Within r²SCAN, the (213̄0) hexagonal Hf₅Ge₃B surface (space group P6₃/mcm) is found to have a vacuum work function of 4.38 eV.
Within r²SCAN, Ba2MgAsP (space group Cmc21) is found to have a bulk modulus B of 39 GPa.